[rev-vdW-DF2] Al2S3Te2 (C2/m, No. 12), keeping the Ga2Te2S3 lattice: directionally averaged hole effective mass (harmonic mean) = 0.231 m₀